Relaxed structures from a DFT study of these cases:
- a 2-atom In cluster on β-Si3N4(10-10) with 4.5 NH2 and 4.5 NH per nm²
- a single In adatom on β-Si3N4(10-10) with 4.5 NH2 and 4.5 NH per nm²
- a 3-atom In cluster on β-Si3N4(10-10) with 4.5 NH2 and 4.5 NH per nm²
- a 4-atom In cluster on β-Si3N4(10-10) with 4.5 NH2 and 4.5 NH per nm²
- a 5-atom In cluster on β-Si3N4(10-10) with 4.5 NH2 and 4.5 NH per nm²
- a 6-atom In cluster on β-Si3N4(10-10) with 4.5 NH2 and 4.5 NH per nm²

They can include metastable forms and reference structures, such as a clean host or a free molecule. Learned potentials proposed many of the starting structures, and made any amorphous part.

A slab (H30In2N54Si36, net moment 2 μB), relaxed in r2SCAN+rVV10 with the first 48 atoms held:
122
Lattice="11.5584 0 0 -1.5723 11.451 0 0 0 27.6" pbc="T T F"
H 10.956 0.417 2
H 8.768 2.326 2
H 6.58 4.234 2
H 4.391 6.142 2
H 2.203 8.051 2
H 0.014 9.96 2
H 4.838 0.961 3.159
H 2.649 2.87 3.159
H 0.461 4.778 3.159
H 9.831 6.686 3.159
H 7.642 8.595 3.159
H 5.454 10.504 3.159
Si 10.872 0.317 3.477
Si 8.683 2.225 3.477
Si 6.495 4.134 3.477
Si 4.306 6.042 3.477
Si 2.118 7.951 3.477
Si -0.071 9.859 3.477
N 5.232 0.477 3.956
N 9.247 0.663 3.975
N 3.044 2.386 3.956
N 7.058 2.571 3.975
N 0.855 4.294 3.956
N 4.87 4.48 3.975
N 10.225 6.203 3.956
N 2.681 6.388 3.975
N 8.037 8.111 3.956
N 0.493 8.297 3.975
N 5.848 10.02 3.956
N 9.863 10.205 3.975
N 0.355 1.511 4.179
N 9.725 3.42 4.179
N 7.536 5.328 4.179
N 5.348 7.237 4.179
N 3.159 9.145 4.179
N 0.971 11.054 4.179
Si 1.998 1.186 4.629
Si -0.19 3.095 4.629
Si 9.18 5.004 4.629
Si 6.991 6.912 4.629
Si 4.803 8.82 4.629
Si 2.614 10.729 4.629
Si 6.138 1.516 4.997
Si 3.95 3.425 4.997
Si 1.761 5.333 4.997
Si -0.427 7.242 4.997
Si 8.943 9.15 4.997
Si 6.754 11.059 4.997
N 7.249 0.599 5.947
N 5.061 2.507 5.946
N 2.873 4.414 5.944
N 0.687 6.327 5.95
N 7.865 10.141 5.947
N 10.059 8.235 5.951
N 2.123 1.271 6.354
N -0.071 3.174 6.354
N 9.301 5.083 6.356
N 7.118 6.995 6.359
N 4.929 8.9 6.36
N 2.742 10.813 6.357
Si 3.242 0.354 7.307
Si 1.048 2.253 7.307
Si 10.421 4.161 7.31
Si 8.237 6.073 7.312
Si 6.051 7.983 7.312
Si 3.863 9.898 7.309
Si 7.375 0.733 7.674
Si 5.186 2.635 7.671
Si 2.994 4.538 7.666
Si 0.805 6.449 7.677
Si 10.178 8.364 7.679
Si 7.99 10.275 7.673
N 9.009 0.4 8.15
N 4.629 4.211 8.146
N 2.449 6.12 8.145
N 9.624 9.941 8.148
N 6.82 2.311 8.151
N 0.256 8.026 8.176
N 4.15 1.423 8.296
N 1.954 3.332 8.28
N -0.243 5.245 8.291
N 9.132 7.154 8.306
N 6.947 9.062 8.306
N 4.764 10.969 8.306
N 0.162 1.221 8.378
N 9.532 3.131 8.383
N 7.345 5.044 8.389
N 5.157 6.939 8.381
N 2.965 8.856 8.373
N 0.777 10.768 8.37
Si 5.708 5.359 8.845
Si 3.526 7.284 8.829
Si 1.333 9.199 8.846
Si 10.091 1.553 8.858
Si 7.902 3.462 8.86
Si -0.854 11.097 8.856
H 4.439 1.03 9.181
H 2.12 3.035 9.232
H -0.023 4.919 9.226
H 9.452 6.738 9.17
H 7.289 8.634 9.156
H 5.112 10.535 9.15
N 5.62 5.096 10.537
N 10.054 1.285 10.563
N 7.873 3.187 10.565
N 3.419 7.104 10.582
N 1.334 9.001 10.572
N -0.903 10.825 10.559
H 9.75 11.069 10.949
H 9.148 1.505 10.963
H 6.974 3.378 10.988
H 4.78 4.774 11.001
H 4.322 7.082 11.038
H 2.823 7.842 10.961
H 0.396 9.047 10.958
H 1.866 9.729 11.04
H 10.761 1.797 11.079
H 8.59 3.673 11.089
H -0.193 11.319 11.086
H 6.267 5.525 11.18
In 1.889 5.361 11.56
In 3.625 4.928 13.92

A slab (H30In2N54Si36, net moment 2 μB), relaxed in r2SCAN+rVV10 with the first 48 atoms held:
122
Lattice="11.5584 0 0 -1.5723 11.451 0 0 0 27.6" pbc="T T F"
H 10.956 0.417 2
H 8.768 2.326 2
H 6.58 4.234 2
H 4.391 6.142 2
H 2.203 8.051 2
H 0.014 9.96 2
H 4.838 0.961 3.159
H 2.649 2.87 3.159
H 0.461 4.778 3.159
H 9.831 6.686 3.159
H 7.642 8.595 3.159
H 5.454 10.504 3.159
Si 10.872 0.317 3.477
Si 8.683 2.225 3.477
Si 6.495 4.134 3.477
Si 4.306 6.042 3.477
Si 2.118 7.951 3.477
Si -0.071 9.859 3.477
N 5.232 0.477 3.956
N 9.247 0.663 3.975
N 3.044 2.386 3.956
N 7.058 2.571 3.975
N 0.855 4.294 3.956
N 4.87 4.48 3.975
N 10.225 6.203 3.956
N 2.681 6.388 3.975
N 8.037 8.111 3.956
N 0.493 8.297 3.975
N 5.848 10.02 3.956
N 9.863 10.205 3.975
N 0.355 1.511 4.179
N 9.725 3.42 4.179
N 7.536 5.328 4.179
N 5.348 7.237 4.179
N 3.159 9.145 4.179
N 0.971 11.054 4.179
Si 1.998 1.186 4.629
Si -0.19 3.095 4.629
Si 9.18 5.004 4.629
Si 6.991 6.912 4.629
Si 4.803 8.82 4.629
Si 2.614 10.729 4.629
Si 6.138 1.516 4.997
Si 3.95 3.425 4.997
Si 1.761 5.333 4.997
Si -0.427 7.242 4.997
Si 8.943 9.15 4.997
Si 6.754 11.059 4.997
N 7.249 0.599 5.946
N 5.062 2.509 5.947
N 2.874 4.416 5.946
N 0.685 6.322 5.944
N 10.058 8.236 5.95
N 7.87 10.143 5.95
N 2.126 1.271 6.357
N -0.064 3.18 6.354
N 9.299 5.082 6.353
N 7.112 6.992 6.357
N 4.929 8.903 6.359
N 2.739 10.808 6.36
Si 3.247 0.356 7.309
Si 1.054 2.263 7.308
Si 10.419 4.162 7.306
Si 8.233 6.07 7.31
Si 6.048 7.982 7.312
Si 3.862 9.892 7.312
Si 7.374 0.732 7.673
Si 5.187 2.643 7.674
Si 2.999 4.543 7.671
Si 0.807 6.448 7.666
Si 10.175 8.358 7.677
Si 7.99 10.272 7.678
N 9.008 0.399 8.147
N 6.821 2.309 8.147
N 4.634 4.221 8.149
N 2.441 6.12 8.144
N 0.262 8.03 8.145
N 9.626 9.934 8.174
N 4.148 1.427 8.305
N 1.962 3.332 8.296
N -0.235 5.241 8.279
N 9.128 7.154 8.292
N 6.944 9.063 8.306
N 4.758 10.97 8.306
N 0.162 1.226 8.372
N 9.533 3.13 8.378
N 7.343 5.037 8.38
N 5.155 6.952 8.387
N 2.969 8.848 8.38
N 0.777 10.765 8.373
Si 3.52 7.267 8.845
Si 1.337 9.193 8.83
Si -0.855 11.107 8.845
Si 10.088 1.554 8.855
Si 7.902 3.461 8.857
Si 5.716 5.372 8.862
H 4.488 0.998 9.155
H 2.251 2.939 9.181
H -0.079 4.952 9.235
H 9.358 6.821 9.222
H 7.268 8.643 9.167
H 5.099 10.543 9.157
N 3.434 6.994 10.538
N 10.038 1.28 10.558
N 7.864 3.193 10.563
N 5.69 5.103 10.568
N 1.237 9.017 10.583
N -0.859 10.905 10.57
H 9.131 1.522 10.947
H 1.244 0.18 11.043
H 6.957 3.412 10.962
H 4.796 5.325 10.989
H 2.576 6.716 10.997
H 2.143 9.032 11.033
H 0.623 9.744 10.956
H 9.76 10.949 10.954
H 10.746 1.776 11.087
H 8.569 3.704 11.08
H 6.42 5.579 11.082
H 4.059 7.459 11.179
In -0.312 7.258 11.591
In 1.468 7.367 13.959

A slab (H30In2N54Si36, net moment 2 μB), relaxed in r2SCAN+rVV10 with the first 48 atoms held:
122
Lattice="11.5584 0 0 -1.5723 11.451 0 0 0 27.6" pbc="T T F"
H 10.956 0.417 2
H 8.768 2.326 2
H 6.58 4.234 2
H 4.391 6.142 2
H 2.203 8.051 2
H 0.014 9.96 2
H 4.838 0.961 3.159
H 2.649 2.87 3.159
H 0.461 4.778 3.159
H 9.831 6.686 3.159
H 7.642 8.595 3.159
H 5.454 10.504 3.159
Si 10.872 0.317 3.477
Si 8.683 2.225 3.477
Si 6.495 4.134 3.477
Si 4.306 6.042 3.477
Si 2.118 7.951 3.477
Si -0.071 9.859 3.477
N 5.232 0.477 3.956
N 9.247 0.663 3.975
N 3.044 2.386 3.956
N 7.058 2.571 3.975
N 0.855 4.294 3.956
N 4.87 4.48 3.975
N 10.225 6.203 3.956
N 2.681 6.388 3.975
N 8.037 8.111 3.956
N 0.493 8.297 3.975
N 5.848 10.02 3.956
N 9.863 10.205 3.975
N 0.355 1.511 4.179
N 9.725 3.42 4.179
N 7.536 5.328 4.179
N 5.348 7.237 4.179
N 3.159 9.145 4.179
N 0.971 11.054 4.179
Si 1.998 1.186 4.629
Si -0.19 3.095 4.629
Si 9.18 5.004 4.629
Si 6.991 6.912 4.629
Si 4.803 8.82 4.629
Si 2.614 10.729 4.629
Si 6.138 1.516 4.997
Si 3.95 3.425 4.997
Si 1.761 5.333 4.997
Si -0.427 7.242 4.997
Si 8.943 9.15 4.997
Si 6.754 11.059 4.997
N 7.249 0.598 5.947
N 5.061 2.508 5.947
N 2.874 4.417 5.946
N 0.685 6.323 5.944
N 10.057 8.235 5.95
N 7.87 10.143 5.95
N 2.126 1.27 6.357
N -0.064 3.179 6.354
N 9.299 5.081 6.353
N 7.113 6.992 6.357
N 4.93 8.903 6.359
N 2.741 10.809 6.36
Si 3.246 0.354 7.308
Si 1.054 2.261 7.308
Si 10.418 4.16 7.306
Si 8.232 6.068 7.309
Si 6.047 7.98 7.312
Si 3.861 9.89 7.311
Si 7.373 0.731 7.673
Si 5.186 2.641 7.674
Si 2.997 4.542 7.671
Si 0.805 6.446 7.667
Si 10.174 8.356 7.677
Si 7.988 10.271 7.678
N 9.007 0.397 8.147
N 6.819 2.306 8.149
N 2.44 6.119 8.144
N 0.259 8.027 8.147
N 4.631 4.218 8.151
N 9.624 9.932 8.174
N 4.147 1.425 8.307
N 1.962 3.329 8.299
N -0.235 5.238 8.28
N 9.127 7.151 8.293
N 6.942 9.061 8.307
N 4.757 10.968 8.308
N 0.16 1.222 8.367
N 9.531 3.127 8.376
N 7.342 5.035 8.379
N 5.155 6.949 8.386
N 2.968 8.845 8.378
N 0.775 10.761 8.37
Si 3.52 7.265 8.845
Si 1.336 9.19 8.829
Si -0.856 11.105 8.844
Si 10.088 1.552 8.855
Si 7.902 3.46 8.857
Si 5.714 5.369 8.861
H 4.507 0.982 9.142
H 5.112 10.532 9.149
H 2.277 2.918 9.167
H -0.066 4.939 9.23
H 9.366 6.809 9.218
H 7.273 8.638 9.164
N 3.44 6.991 10.539
N 10.039 1.279 10.558
N 7.864 3.192 10.562
N 5.689 5.102 10.567
N 1.24 9.017 10.582
N -0.858 10.901 10.569
H 9.132 1.518 10.948
H 0.603 9.731 10.945
H 1.248 0.173 11.043
H 6.958 3.414 10.963
H 4.794 5.324 10.985
H 2.571 6.758 11
H 2.148 9.08 11.025
H 9.762 10.946 10.954
H 10.747 1.774 11.087
H 8.572 3.701 11.078
H 6.417 5.582 11.082
H 4.068 7.465 11.172
In -0.319 7.23 11.613
In 1.478 7.72 13.913

A slab (H30In2N54Si36, net moment 2 μB), relaxed in r2SCAN+rVV10 with the first 48 atoms held:
122
Lattice="11.5584 0 0 -1.5723 11.451 0 0 0 27.6" pbc="T T F"
H 10.956 0.417 2
H 8.768 2.326 2
H 6.58 4.234 2
H 4.391 6.142 2
H 2.203 8.051 2
H 0.014 9.96 2
H 4.838 0.961 3.159
H 2.649 2.87 3.159
H 0.461 4.778 3.159
H 9.831 6.686 3.159
H 7.642 8.595 3.159
H 5.454 10.504 3.159
Si 10.872 0.317 3.477
Si 8.683 2.225 3.477
Si 6.495 4.134 3.477
Si 4.306 6.042 3.477
Si 2.118 7.951 3.477
Si -0.071 9.859 3.477
N 5.232 0.477 3.956
N 9.247 0.663 3.975
N 3.044 2.386 3.956
N 7.058 2.571 3.975
N 0.855 4.294 3.956
N 4.87 4.48 3.975
N 10.225 6.203 3.956
N 2.681 6.388 3.975
N 8.037 8.111 3.956
N 0.493 8.297 3.975
N 5.848 10.02 3.956
N 9.863 10.205 3.975
N 0.355 1.511 4.179
N 9.725 3.42 4.179
N 7.536 5.328 4.179
N 5.348 7.237 4.179
N 3.159 9.145 4.179
N 0.971 11.054 4.179
Si 1.998 1.186 4.629
Si -0.19 3.095 4.629
Si 9.18 5.004 4.629
Si 6.991 6.912 4.629
Si 4.803 8.82 4.629
Si 2.614 10.729 4.629
Si 6.138 1.516 4.997
Si 3.95 3.425 4.997
Si 1.761 5.333 4.997
Si -0.427 7.242 4.997
Si 8.943 9.15 4.997
Si 6.754 11.059 4.997
N 7.251 0.601 5.946
N 5.063 2.508 5.945
N 2.876 4.417 5.943
N 0.69 6.328 5.947
N 10.059 8.236 5.95
N 7.869 10.143 5.947
N 2.126 1.275 6.354
N -0.069 3.18 6.351
N 9.297 5.085 6.354
N 7.113 6.995 6.359
N 4.925 8.9 6.363
N 2.741 10.812 6.359
Si 3.251 0.366 7.306
Si 1.058 2.27 7.303
Si 10.425 4.171 7.306
Si 8.241 6.08 7.311
Si 6.054 7.989 7.313
Si 3.869 9.906 7.312
Si 7.381 0.742 7.672
Si 5.194 2.643 7.67
Si 3.004 4.547 7.666
Si 0.812 6.453 7.672
Si 10.181 8.366 7.677
Si 7.993 10.28 7.675
N 9.016 0.409 8.141
N 6.83 2.321 8.145
N 4.641 4.222 8.135
N 2.459 6.131 8.141
N 0.265 8.036 8.156
N 9.631 9.946 8.157
N 4.161 1.429 8.292
N 1.967 3.34 8.274
N -0.232 5.252 8.275
N 9.134 7.163 8.296
N 6.949 9.07 8.306
N 4.771 10.976 8.305
N 0.165 1.237 8.369
N 9.537 3.14 8.376
N 7.35 5.053 8.387
N 5.164 6.951 8.393
N 2.972 8.866 8.391
N 0.78 10.778 8.368
Si 5.716 5.366 8.845
Si 3.532 7.29 8.833
Si 1.337 9.207 8.828
Si -0.853 11.118 8.837
Si 10.094 1.565 8.853
Si 7.91 3.473 8.858
H 4.42 1.059 9.195
H 2.08 3.091 9.248
H 9.36 6.824 9.224
H 7.279 8.65 9.165
H 5.116 10.546 9.153
H -0.131 5.022 9.258
N 5.632 5.082 10.536
N 10.047 1.289 10.555
N 7.881 3.2 10.563
N 3.427 7.099 10.582
N 1.231 9.031 10.574
N -0.881 10.885 10.557
H 0.352 9.507 10.842
H 9.138 1.523 10.945
H 9.739 10.993 10.931
H 6.982 3.431 10.97
H 4.761 4.803 10.975
H 2.771 7.748 11.005
H 1.28 0.094 11.055
H 10.751 1.797 11.078
H 8.599 3.705 11.072
H 4.318 7.15 11.058
H 1.961 9.547 11.059
H 6.229 5.583 11.178
In 2.133 5.137 11.629
In -0.131 7.02 11.862

A slab (H30In2N54Si36, net moment 2 μB), relaxed in r2SCAN+rVV10 with the first 48 atoms held:
122
Lattice="11.5584 0 0 -1.5723 11.451 0 0 0 27.6" pbc="T T F"
H 10.956 0.417 2
H 8.768 2.326 2
H 6.58 4.234 2
H 4.391 6.142 2
H 2.203 8.051 2
H 0.014 9.96 2
H 4.838 0.961 3.159
H 2.649 2.87 3.159
H 0.461 4.778 3.159
H 9.831 6.686 3.159
H 7.642 8.595 3.159
H 5.454 10.504 3.159
Si 10.872 0.317 3.477
Si 8.683 2.225 3.477
Si 6.495 4.134 3.477
Si 4.306 6.042 3.477
Si 2.118 7.951 3.477
Si -0.071 9.859 3.477
N 5.232 0.477 3.956
N 9.247 0.663 3.975
N 3.044 2.386 3.956
N 7.058 2.571 3.975
N 0.855 4.294 3.956
N 4.87 4.48 3.975
N 10.225 6.203 3.956
N 2.681 6.388 3.975
N 8.037 8.111 3.956
N 0.493 8.297 3.975
N 5.848 10.02 3.956
N 9.863 10.205 3.975
N 0.355 1.511 4.179
N 9.725 3.42 4.179
N 7.536 5.328 4.179
N 5.348 7.237 4.179
N 3.159 9.145 4.179
N 0.971 11.054 4.179
Si 1.998 1.186 4.629
Si -0.19 3.095 4.629
Si 9.18 5.004 4.629
Si 6.991 6.912 4.629
Si 4.803 8.82 4.629
Si 2.614 10.729 4.629
Si 6.138 1.516 4.997
Si 3.95 3.425 4.997
Si 1.761 5.333 4.997
Si -0.427 7.242 4.997
Si 8.943 9.15 4.997
Si 6.754 11.059 4.997
N 7.254 0.608 5.943
N 2.874 4.415 5.949
N 0.685 6.323 5.947
N 10.053 8.234 5.944
N 7.865 10.137 5.94
N 5.069 2.509 5.95
N 2.107 1.257 6.356
N -0.061 3.176 6.355
N 9.303 5.087 6.359
N 7.117 6.996 6.358
N 4.928 8.91 6.36
N 2.741 10.822 6.359
Si 3.233 0.344 7.313
Si 1.05 2.251 7.311
Si 10.428 4.163 7.302
Si 8.241 6.085 7.308
Si 6.04 7.979 7.305
Si 3.847 9.895 7.314
Si 7.368 0.726 7.67
Si 5.185 2.63 7.68
Si 2.992 4.539 7.676
Si 0.805 6.454 7.675
Si 10.181 8.367 7.67
Si 7.993 10.262 7.661
N 9.002 0.38 8.122
N 0.251 8.032 8.135
N 9.622 9.943 8.144
N 6.832 2.305 8.168
N 4.631 4.207 8.151
N 2.438 6.114 8.158
N 4.155 1.413 8.275
N 9.53 3.108 8.345
N 1.949 3.329 8.3
N -0.246 5.244 8.306
N 9.134 7.159 8.308
N 6.945 9.055 8.305
N 4.79 10.938 8.33
N 0.152 1.224 8.387
N 7.338 5.048 8.376
N 5.145 6.943 8.365
N 2.951 8.847 8.355
N 0.77 10.763 8.381
Si 10.07 1.532 8.825
Si 7.909 3.486 8.825
Si 5.701 5.372 8.834
Si 3.512 7.284 8.852
Si 1.328 9.183 8.863
H 5.374 10.339 8.915
Si -0.857 11.095 8.863
H 9.514 6.707 9.13
H 7.304 8.612 9.141
H 2.189 2.974 9.216
H 0.092 4.815 9.157
H 4.194 1.22 9.274
N 9.87 1.288 10.516
N 7.897 3.457 10.586
N 5.602 5.136 10.562
N 3.483 7.037 10.562
N 1.269 8.868 10.551
N -0.894 10.821 10.56
H 9.142 0.689 10.889
H 8.571 2.756 10.899
H 4.695 5.503 10.875
H 2.549 7.206 10.927
H 0.347 9.035 10.939
H 8.208 4.351 10.954
H 9.774 10.955 11.016
H 6.296 5.667 11.08
H 4.098 7.676 11.061
H 1.94 9.421 11.085
H -0.155 11.252 11.104
H 10.525 1.598 11.214
In 4.179 11.417 11.198
In 5.884 2.907 11.908

A slab (H30In2N54Si36, net moment 2 μB), relaxed in r2SCAN+rVV10 with the first 48 atoms held:
122
Lattice="11.5584 0 0 -1.5723 11.451 0 0 0 27.6" pbc="T T F"
H 10.956 0.417 2
H 8.768 2.326 2
H 6.58 4.234 2
H 4.391 6.142 2
H 2.203 8.051 2
H 0.014 9.96 2
H 4.838 0.961 3.159
H 2.649 2.87 3.159
H 0.461 4.778 3.159
H 9.831 6.686 3.159
H 7.642 8.595 3.159
H 5.454 10.504 3.159
Si 10.872 0.317 3.477
Si 8.683 2.225 3.477
Si 6.495 4.134 3.477
Si 4.306 6.042 3.477
Si 2.118 7.951 3.477
Si -0.071 9.859 3.477
N 5.232 0.477 3.956
N 9.247 0.663 3.975
N 3.044 2.386 3.956
N 7.058 2.571 3.975
N 0.855 4.294 3.956
N 4.87 4.48 3.975
N 10.225 6.203 3.956
N 2.681 6.388 3.975
N 8.037 8.111 3.956
N 0.493 8.297 3.975
N 5.848 10.02 3.956
N 9.863 10.205 3.975
N 0.355 1.511 4.179
N 9.725 3.42 4.179
N 7.536 5.328 4.179
N 5.348 7.237 4.179
N 3.159 9.145 4.179
N 0.971 11.054 4.179
Si 1.998 1.186 4.629
Si -0.19 3.095 4.629
Si 9.18 5.004 4.629
Si 6.991 6.912 4.629
Si 4.803 8.82 4.629
Si 2.614 10.729 4.629
Si 6.138 1.516 4.997
Si 3.95 3.425 4.997
Si 1.761 5.333 4.997
Si -0.427 7.242 4.997
Si 8.943 9.15 4.997
Si 6.754 11.059 4.997
N 7.251 0.591 5.947
N 5.06 2.503 5.947
N 2.872 4.412 5.946
N 0.69 6.33 5.937
N 10.065 8.235 5.938
N 7.868 10.134 5.945
N 2.107 1.266 6.354
N -0.071 3.186 6.358
N 9.324 5.13 6.37
N 7.107 7.012 6.365
N 4.905 8.907 6.357
N 2.716 10.805 6.355
Si 3.227 0.346 7.309
Si 1.045 2.253 7.31
Si 10.414 4.165 7.311
Si 8.225 6.077 7.314
Si 6.023 7.987 7.312
Si 3.839 9.891 7.312
Si 7.372 0.734 7.673
Si 5.184 2.644 7.674
Si 3.002 4.55 7.672
Si 0.823 6.471 7.655
Si 10.194 8.39 7.654
Si 7.992 10.285 7.669
N 6.817 2.308 8.138
N 2.442 6.128 8.13
N 0.258 8.039 8.125
N 9.629 9.95 8.132
N 9.008 0.398 8.152
N 4.632 4.222 8.153
N 4.136 1.431 8.278
N 1.932 3.355 8.29
N -0.231 5.252 8.325
N 9.13 7.178 8.34
N 6.979 9.035 8.302
N 4.775 10.953 8.283
N 0.156 1.226 8.379
N 9.519 3.129 8.361
N 7.335 5.04 8.368
N 5.143 6.961 8.39
N 2.962 8.866 8.401
N 0.772 10.77 8.387
Si 10.085 1.559 8.868
Si 7.893 3.459 8.866
Si 5.71 5.38 8.874
Si 3.509 7.278 8.867
H 8.419 7.704 8.857
Si 1.33 9.195 8.874
Si -0.857 11.104 8.871
H 0.314 4.685 8.976
H 6.566 9.243 9.202
H 4.113 1.281 9.277
H 2.073 3.076 9.252
H 4.558 10.975 9.269
In 10.199 6.214 10.467
N 3.448 6.941 10.55
N 10.038 1.285 10.564
N 7.828 3.139 10.55
N 5.699 5.109 10.568
N 1.28 8.905 10.557
N -0.914 10.819 10.562
H 9.113 1.465 10.942
H 6.913 3.32 10.949
H 4.822 5.352 11.013
H 2.516 6.966 10.951
H 0.389 9.053 11.015
H 9.752 11.082 10.972
H 10.686 1.869 11.087
H 8.526 3.629 11.108
H 6.476 5.5 11.087
H 2.036 9.254 11.127
H -0.172 11.243 11.102
H 4.085 7.447 11.151
In -0.165 4.881 12.662

A slab (H30In2N54Si36, net moment 2 μB), relaxed in r2SCAN+rVV10 with the first 48 atoms held:
122
Lattice="11.5584 0 0 -1.5723 11.451 0 0 0 27.6" pbc="T T F"
H 10.956 0.417 2
H 8.768 2.326 2
H 6.58 4.234 2
H 4.391 6.142 2
H 2.203 8.051 2
H 0.014 9.96 2
H 4.838 0.961 3.159
H 2.649 2.87 3.159
H 0.461 4.778 3.159
H 9.831 6.686 3.159
H 7.642 8.595 3.159
H 5.454 10.504 3.159
Si 10.872 0.317 3.477
Si 8.683 2.225 3.477
Si 6.495 4.134 3.477
Si 4.306 6.042 3.477
Si 2.118 7.951 3.477
Si -0.071 9.859 3.477
N 5.232 0.477 3.956
N 9.247 0.663 3.975
N 3.044 2.386 3.956
N 7.058 2.571 3.975
N 0.855 4.294 3.956
N 4.87 4.48 3.975
N 10.225 6.203 3.956
N 2.681 6.388 3.975
N 8.037 8.111 3.956
N 0.493 8.297 3.975
N 5.848 10.02 3.956
N 9.863 10.205 3.975
N 0.355 1.511 4.179
N 9.725 3.42 4.179
N 7.536 5.328 4.179
N 5.348 7.237 4.179
N 3.159 9.145 4.179
N 0.971 11.054 4.179
Si 1.998 1.186 4.629
Si -0.19 3.095 4.629
Si 9.18 5.004 4.629
Si 6.991 6.912 4.629
Si 4.803 8.82 4.629
Si 2.614 10.729 4.629
Si 6.138 1.516 4.997
Si 3.95 3.425 4.997
Si 1.761 5.333 4.997
Si -0.427 7.242 4.997
Si 8.943 9.15 4.997
Si 6.754 11.059 4.997
N 7.25 0.6 5.946
N 5.062 2.506 5.945
N 2.876 4.418 5.944
N 7.866 10.141 5.945
N 0.69 6.329 5.952
N 10.06 8.235 5.951
N 2.121 1.27 6.352
N -0.074 3.174 6.353
N 9.3 5.085 6.356
N 7.115 6.994 6.36
N 4.93 8.903 6.359
N 2.743 10.816 6.356
Si 3.245 0.36 7.304
Si 1.049 2.255 7.304
Si 10.421 4.162 7.307
Si 8.238 6.077 7.311
Si 6.054 7.99 7.311
Si 3.867 9.904 7.308
Si 7.378 0.737 7.673
Si 5.192 2.638 7.67
Si 2.996 4.534 7.667
Si 0.806 6.452 7.679
Si 10.181 8.368 7.68
Si 7.992 10.28 7.671
N 9.012 0.405 8.144
N 6.828 2.317 8.146
N 4.635 4.215 8.139
N 9.627 9.945 8.144
N 2.447 6.115 8.159
N 0.259 8.029 8.181
N 4.156 1.427 8.283
N 1.951 3.335 8.272
N -0.244 5.248 8.291
N 9.134 7.158 8.304
N 6.951 9.065 8.307
N 4.771 10.97 8.302
N 0.162 1.223 8.375
N 9.534 3.133 8.38
N 7.346 5.048 8.387
N 5.158 6.947 8.385
N 2.968 8.857 8.368
N 0.778 10.775 8.365
Si 5.71 5.363 8.841
Si 3.527 7.287 8.822
Si 1.337 9.211 8.84
Si 10.093 1.556 8.857
Si 7.907 3.467 8.859
Si -0.854 11.101 8.855
H 7.308 8.627 9.146
H 4.329 1.115 9.228
H 2.071 3.079 9.247
H -0.031 4.907 9.221
H 9.441 6.748 9.176
H 5.106 10.546 9.156
N 5.617 5.093 10.537
N 10.052 1.285 10.56
N 7.876 3.204 10.566
N 3.385 7.116 10.583
N 1.355 9.033 10.573
N -0.905 10.815 10.554
H 2.728 7.848 10.9
H 9.732 11.01 10.935
H 9.154 1.52 10.97
H 6.985 3.457 10.978
H 4.735 4.836 10.965
H 0.416 9.077 10.959
H 1.867 9.793 11.014
H 10.783 1.756 11.08
H 8.612 3.678 11.076
H 4.268 7.184 11.074
H -0.234 11.359 11.089
H 6.199 5.613 11.178
In 1.978 5.353 11.517
In 2.998 2.702 12.14
